MoOBr4 adsorbed on Si-terminated hexagonal MoSi2(10-11)
functional: detailed balance with unit sticking on rev-vdW-DF2
remark: this method missed its lab check on binding energies; the surface itself rearranges
log₁₀ of the desorption rate coefficient in s⁻¹ at 200 °C: -17.6
log₁₀ of the desorption rate coefficient in s⁻¹ at 300 °C: -11.4
log₁₀ of the desorption rate coefficient in s⁻¹ at 400 °C: -7.0

Al(C₂H₅)₂Br adsorbed on Al₃Sc(111) exposing both Al and Sc atoms
functional: detailed balance with unit sticking on RPBE//rev-vdW-DF2
remark: the same calculation in rev-vdW-DF2 missed its lab check on binding energies; some starts fell apart, so it may be short-lived
log₁₀ of the desorption rate coefficient in s⁻¹ at 200 °C: 12.3
log₁₀ of the desorption rate coefficient in s⁻¹ at 300 °C: 13.1
log₁₀ of the desorption rate coefficient in s⁻¹ at 400 °C: 13.7

SiI₃CH₃ adsorbate on the Si termination of TiSi(210) (axis convention b < c < a)
functional: detailed balance with unit sticking on rev-vdW-DF2
remark: this method missed its lab check on binding energies; an adsorbate has partly split; some starts fell apart, so it may be short-lived
log₁₀ of the desorption rate coefficient in s⁻¹ at 200 °C: -3.3
log₁₀ of the desorption rate coefficient in s⁻¹ at 300 °C: 0.2
log₁₀ of the desorption rate coefficient in s⁻¹ at 400 °C: 2.7

SiBr₂(CH₃)₂ adsorbed on the Mo(110) surface
functional: detailed balance with unit sticking on rev-vdW-DF2
remark: this method missed its lab check on binding energies
log₁₀ of the desorption rate coefficient in s⁻¹ at 200 °C: 7.1
log₁₀ of the desorption rate coefficient in s⁻¹ at 300 °C: 8.7
log₁₀ of the desorption rate coefficient in s⁻¹ at 400 °C: 9.7

CH₃CHO adsorbed on CoSi₂(110) exposing both Co and Si atoms
functional: detailed balance with unit sticking on optB88-vdW//rev-vdW-DF2
remark: the same calculation in rev-vdW-DF2 missed its lab check on binding energies
log₁₀ of the desorption rate coefficient in s⁻¹ at 200 °C: -0.7
log₁₀ of the desorption rate coefficient in s⁻¹ at 300 °C: 2.5
log₁₀ of the desorption rate coefficient in s⁻¹ at 400 °C: 4.7

SiH3N(CH3)2 adsorbed on Ni/Si-terminated NiSi(111)
functional: detailed balance with unit sticking on rev-vdW-DF2
remark: this method missed its lab check on binding energies; some starts fell apart, so it may be short-lived
log₁₀ of the desorption rate coefficient in s⁻¹ at 200 °C: 6.2
log₁₀ of the desorption rate coefficient in s⁻¹ at 300 °C: 8.2
log₁₀ of the desorption rate coefficient in s⁻¹ at 400 °C: 9.6

CH₃NCHC(CH₂)OH on Ni-terminated δ-Ni₂Si(100), axes b < a < c
functional: detailed balance with unit sticking on r2SCAN+rVV10//rev-vdW-DF2
remark: the same calculation in rev-vdW-DF2 missed its lab check on binding energies
log₁₀ of the desorption rate coefficient in s⁻¹ at 200 °C: -6.6
log₁₀ of the desorption rate coefficient in s⁻¹ at 300 °C: -2.3
log₁₀ of the desorption rate coefficient in s⁻¹ at 400 °C: 0.7

SiH₂Br₂ adsorbed on C54-TiSi₂(111) with Si termination
functional: detailed balance with unit sticking on optB88-vdW//rev-vdW-DF2
remark: the same calculation in rev-vdW-DF2 missed its lab check on binding energies; some starts fell apart, so it may be short-lived
log₁₀ of the desorption rate coefficient in s⁻¹ at 200 °C: 10.9
log₁₀ of the desorption rate coefficient in s⁻¹ at 300 °C: 11.9
log₁₀ of the desorption rate coefficient in s⁻¹ at 400 °C: 12.5

CH3OH adsorbed on Al-terminated Al3Ta(110)
functional: detailed balance with unit sticking on optB88-vdW//rev-vdW-DF2
remark: the same calculation in rev-vdW-DF2 missed its lab check on binding energies
log₁₀ of the desorption rate coefficient in s⁻¹ at 200 °C: 8.7
log₁₀ of the desorption rate coefficient in s⁻¹ at 300 °C: 9.9
log₁₀ of the desorption rate coefficient in s⁻¹ at 400 °C: 10.7

IrCp(CO)2 adsorbed on Si-terminated IrSi(011) (axes b < a < c)
functional: detailed balance with unit sticking on rev-vdW-DF2
remark: this method missed its lab check on binding energies
log₁₀ of the desorption rate coefficient in s⁻¹ at 200 °C: -4.3
log₁₀ of the desorption rate coefficient in s⁻¹ at 300 °C: -0.3
log₁₀ of the desorption rate coefficient in s⁻¹ at 400 °C: 2.6

SiCl₄ adsorbed on the Rh(111) surface
functional: detailed balance with unit sticking on rev-vdW-DF2
remark: this method missed its lab check on binding energies
log₁₀ of the desorption rate coefficient in s⁻¹ at 200 °C: 10.3
log₁₀ of the desorption rate coefficient in s⁻¹ at 300 °C: 11.2
log₁₀ of the desorption rate coefficient in s⁻¹ at 400 °C: 11.7

SiBr2I2 adsorbed on Si-terminated HfSi(210) (axes b < c < a)
functional: detailed balance with unit sticking on optB88-vdW//rev-vdW-DF2
remark: the same calculation in rev-vdW-DF2 missed its lab check on binding energies; an adsorbate has partly split; some starts fell apart, so it may be short-lived
log₁₀ of the desorption rate coefficient in s⁻¹ at 200 °C: -18.0
log₁₀ of the desorption rate coefficient in s⁻¹ at 300 °C: -12.0
log₁₀ of the desorption rate coefficient in s⁻¹ at 400 °C: -7.8

CH₂CHCCH adsorbed on the Ir(211) surface
functional: detailed balance with unit sticking on optB88-vdW//rev-vdW-DF2
remark: the same calculation in rev-vdW-DF2 missed its lab check on binding energies
log₁₀ of the desorption rate coefficient in s⁻¹ at 200 °C: -22.0
log₁₀ of the desorption rate coefficient in s⁻¹ at 300 °C: -14.7
log₁₀ of the desorption rate coefficient in s⁻¹ at 400 °C: -9.6

adsorbed cyclo-CH₂CH₂CH₂CH₂CHCH on the (0001) surface of cobalt
functional: detailed balance with unit sticking on optB88-vdW//rev-vdW-DF2
remark: the same calculation in rev-vdW-DF2 missed its lab check on binding energies
log₁₀ of the desorption rate coefficient in s⁻¹ at 200 °C: 6.8
log₁₀ of the desorption rate coefficient in s⁻¹ at 300 °C: 8.7
log₁₀ of the desorption rate coefficient in s⁻¹ at 400 °C: 9.9

CH₃I adsorbed on Si-terminated PtSi(011) (axes b < a < c)
functional: detailed balance with unit sticking on r2SCAN+rVV10//rev-vdW-DF2
remark: the same calculation in rev-vdW-DF2 missed its lab check on binding energies
log₁₀ of the desorption rate coefficient in s⁻¹ at 200 °C: 8.4
log₁₀ of the desorption rate coefficient in s⁻¹ at 300 °C: 9.5
log₁₀ of the desorption rate coefficient in s⁻¹ at 400 °C: 10.2

cyclo[CH2CH2CH2CH2CHCH] adsorbed on Si-terminated Mo3Si(110)
functional: detailed balance with unit sticking on optB88-vdW//rev-vdW-DF2
remark: the same calculation in rev-vdW-DF2 missed its lab check on binding energies
log₁₀ of the desorption rate coefficient in s⁻¹ at 200 °C: 9.4
log₁₀ of the desorption rate coefficient in s⁻¹ at 300 °C: 10.6
log₁₀ of the desorption rate coefficient in s⁻¹ at 400 °C: 11.3

Zn(C₂H₅)F adsorbed on the Ru(0001) surface
functional: detailed balance with unit sticking on optB88-vdW//rev-vdW-DF2
remark: the same calculation in rev-vdW-DF2 missed its lab check on binding energies
log₁₀ of the desorption rate coefficient in s⁻¹ at 200 °C: 0.2
log₁₀ of the desorption rate coefficient in s⁻¹ at 300 °C: 3.0
log₁₀ of the desorption rate coefficient in s⁻¹ at 400 °C: 4.8

Al(N(CH3)2)2(dmap) adsorbed on Al/Ni-terminated NiAl(110), dmap: 1-dimethylamino-2-propoxide
functional: detailed balance with unit sticking on r2SCAN+rVV10//rev-vdW-DF2
remark: the same calculation in rev-vdW-DF2 missed its lab check on binding energies
log₁₀ of the desorption rate coefficient in s⁻¹ at 200 °C: -6.5
log₁₀ of the desorption rate coefficient in s⁻¹ at 300 °C: -1.7
log₁₀ of the desorption rate coefficient in s⁻¹ at 400 °C: 1.6

AlH₂(N(CH₃)₂) adsorption on Al/Ir-terminated IrAl(110)
functional: detailed balance with unit sticking on r2SCAN+rVV10//rev-vdW-DF2
remark: the same calculation in rev-vdW-DF2 missed its lab check on binding energies; a bond is so stretched that an adsorbate may be little more than its pieces
log₁₀ of the desorption rate coefficient in s⁻¹ at 200 °C: -28.0
log₁₀ of the desorption rate coefficient in s⁻¹ at 300 °C: -20.3
log₁₀ of the desorption rate coefficient in s⁻¹ at 400 °C: -14.9

CH₃ adspecies on the Si termination of tetragonal WSi₂(112)
functional: detailed balance with unit sticking on optB88-vdW//rev-vdW-DF2
remark: the same calculation in rev-vdW-DF2 missed its lab check on binding energies
log₁₀ of the desorption rate coefficient in s⁻¹ at 200 °C: -13.1
log₁₀ of the desorption rate coefficient in s⁻¹ at 300 °C: -8.0
log₁₀ of the desorption rate coefficient in s⁻¹ at 400 °C: -4.5

AlH(CH3)F adsorbed on Al-terminated γ-TiAl(110)
functional: detailed balance with unit sticking on RPBE//rev-vdW-DF2
remark: the same calculation in rev-vdW-DF2 missed its lab check on binding energies
log₁₀ of the desorption rate coefficient in s⁻¹ at 200 °C: 4.7
log₁₀ of the desorption rate coefficient in s⁻¹ at 300 °C: 6.9
log₁₀ of the desorption rate coefficient in s⁻¹ at 400 °C: 8.4

CH₃NH₂(ads) on RuAl(100) with Al termination
functional: detailed balance with unit sticking on optB88-vdW//rev-vdW-DF2
remark: the same calculation in rev-vdW-DF2 missed its lab check on binding energies; the program warned about an electronic state
log₁₀ of the desorption rate coefficient in s⁻¹ at 200 °C: 5.4
log₁₀ of the desorption rate coefficient in s⁻¹ at 300 °C: 7.3
log₁₀ of the desorption rate coefficient in s⁻¹ at 400 °C: 8.6

adsorbed atomic Cl on Si-terminated Mo₅Si₃(110)
functional: detailed balance with unit sticking on rev-vdW-DF2
remark: this method missed its lab check on binding energies
log₁₀ of the desorption rate coefficient in s⁻¹ at 200 °C: -26.5
log₁₀ of the desorption rate coefficient in s⁻¹ at 300 °C: -19.4
log₁₀ of the desorption rate coefficient in s⁻¹ at 400 °C: -14.3

C2H6 adsorbed on Ni(111)
functional: detailed balance with unit sticking on optB88-vdW//rev-vdW-DF2
remark: the same calculation in rev-vdW-DF2 missed its lab check on binding energies
log₁₀ of the desorption rate coefficient in s⁻¹ at 200 °C: 11.0
log₁₀ of the desorption rate coefficient in s⁻¹ at 300 °C: 11.4
log₁₀ of the desorption rate coefficient in s⁻¹ at 400 °C: 11.7

atomic F adsorbed on Si-terminated MnP-type RhSi(011) (axes b < a < c)
functional: detailed balance with unit sticking on r2SCAN+rVV10//rev-vdW-DF2
remark: the same calculation in rev-vdW-DF2 missed its lab check on binding energies
log₁₀ of the desorption rate coefficient in s⁻¹ at 200 °C: -42.5
log₁₀ of the desorption rate coefficient in s⁻¹ at 300 °C: -32.6
log₁₀ of the desorption rate coefficient in s⁻¹ at 400 °C: -25.6